DFT results

We ran r2SCAN+rVV10 on AgAlTeS (Cc, no. 9) (remark: no self-trapped carrier was found) and found that its hole self-trapping energy is 0.00 eV.
When Ba3SiI2 (Fddd) is calculated with r2SCAN+rVV10 (remark: no self-trapped carrier was found), the hole self-trapping energy is 0.00 eV.
When GaAlTe2 (P-6m2) is calculated with r2SCAN+rVV10 (remark: no self-trapped carrier was found), the hole self-trapping energy is 0.00 eV.
We ran r²SCAN on Ga2Si2O7 (C2/m, no. 12) and found that its hole self-trapping energy is 1.322 eV and its depth of the self-trapped hole's level is 3.18 eV.
We ran r²SCAN on Hf3SnO8 (P1) and found that its hole self-trapping energy is 0.612 eV and its depth of the self-trapped hole's level is 1.72 eV.
We ran r2SCAN+rVV10 on alpha-OsP4 (remark: no self-trapped carrier was found) and found that its hole self-trapping energy is 0.00 eV.
We ran r²SCAN on CuMgInTe3 (Cm, no. 8) (remark: no self-trapped carrier was found) and found that its hole self-trapping energy is 0.00 eV.
We ran r²SCAN on Cd3ZnSe4 (P-43m, no. 215) (remark: no self-trapped carrier was found) and found that its hole self-trapping energy is 0.00 eV.
When chalcopyrite BeGeAs2 is calculated with r2SCAN+rVV10 (remark: no self-trapped carrier was found), the hole self-trapping energy is 0.00 eV.
When LiMgN (Pnma) is calculated with r²SCAN (remark: no self-trapped carrier was found), the hole self-trapping energy is 0.00 eV.
We ran r²SCAN on Sn3GeO5 (P2_1, no. 4) (remark: no self-trapped carrier was found) and found that its hole self-trapping energy is 0.00 eV.
We ran r²SCAN on Mg2TeO5 (C2/c, no. 15) and found that its hole self-trapping energy is 0.807 eV and its depth of the self-trapped hole's level is 2.09 eV.
We ran r²SCAN on Sc7In24SbS48 (R3, no. 146) and found that its hole self-trapping energy is 0.26 eV and its depth of the self-trapped hole's level is 0.62 eV.
We ran r²SCAN on GaAl7N8 (Cm, no. 8) (remark: no self-trapped carrier was found) and found that its hole self-trapping energy is 0.00 eV.
When orthorhombic CaHfO3 is calculated with r²SCAN, the hole self-trapping energy is 0.661 eV and the depth of the self-trapped hole's level is 1.89 eV.
We ran r²SCAN on LuBiS3 (Pnma, no. 62) (remark: no self-trapped carrier was found) and found that its hole self-trapping energy is 0.00 eV.
When stannite Cu2MgSnS4 is calculated with r²SCAN (remark: no self-trapped carrier was found), the hole self-trapping energy is 0.00 eV.
When SmBi3O4Cl4 (P4mm, no. 99) is calculated with r²SCAN, the hole self-trapping energy is 0.236 eV and the depth of the self-trapped hole's level is 0.84 eV.
When Mg2ZnO3 (Immm, no. 71) is calculated with r²SCAN, the hole self-trapping energy is 0.42 eV and the depth of the self-trapped hole's level is 1.12 eV.
When AuPS4 (P-1, no. 2) is calculated with r2SCAN+rVV10 (remark: no self-trapped carrier was found), the hole self-trapping energy is 0.00 eV.
When stannite CuZn2InS4 (I-42m) is calculated with r²SCAN (remark: no self-trapped carrier was found), the hole self-trapping energy is 0.00 eV.
We ran r²SCAN on wurtzite-derived Zn3WN4 (remark: no self-trapped carrier was found) and found that its hole self-trapping energy is 0.00 eV.
We ran r2SCAN+rVV10 on Ca4Sb2Te (I-42d, no. 122) (remark: no self-trapped carrier was found) and found that its hole self-trapping energy is 0.00 eV.
When AlTaO4 (C2/m, no. 12) is calculated with r²SCAN, the hole self-trapping energy is 0.708 eV and the depth of the self-trapped hole's level is 2.07 eV.
When Au(TeO3)Br (P-1, no. 2) is calculated with r2SCAN+rVV10, the hole self-trapping energy is 0.16 eV and the depth of the self-trapped hole's level is 0.62 eV.
We ran r²SCAN on Li2ZnSnS4 (Pc, no. 7) (remark: no self-trapped carrier was found) and found that its hole self-trapping energy is 0.00 eV.
We ran r²SCAN on CdZn3Se4 (P-43m, no. 215) (remark: no self-trapped carrier was found) and found that its hole self-trapping energy is 0.00 eV.
When Zn2GeS4 (I-4, no. 82) is calculated with r²SCAN (remark: no self-trapped carrier was found), the hole self-trapping energy is 0.00 eV.
When HfWO4 (P-1) is calculated with r²SCAN, the hole self-trapping energy is 0.452 eV and the depth of the self-trapped hole's level is 0.96 eV.
We ran r2SCAN+rVV10 on ZnGaPS (R3m, no. 160) (remark: no self-trapped carrier was found) and found that its hole self-trapping energy is 0.00 eV.
We ran r²SCAN on orthorhombic perovskite LaTmO3 and found that its hole self-trapping energy is 0.45 eV and its depth of the self-trapped hole's level is 1.44 eV.
We ran r2SCAN+rVV10 on TeSe5 (C2) (remark: no self-trapped carrier was found) and found that its hole self-trapping energy is 0.00 eV.